DFT results

Task: estimate the r²SCAN result for Pd9Te4 (P21/c).
Answer: formation energy -0.32 eV atom⁻¹

Q: What does r²SCAN give for Sc5Pd3 (P63/mcm)?
A: The formation energy is -0.69 eV atom⁻¹.

Q: What does r2SCAN+rVV10 give for PrAg2Sn2 (I4/mmm)?
A: The formation energy is -0.45 eV atom⁻¹.

Q: What does r²SCAN give for MgCrO4 (Cmcm)?
A: The formation energy is -2.28 eV atom⁻¹.
As measured, MgCrO4 (phase not stated) has a formation enthalpy of -2.321 eV/atom (298 K).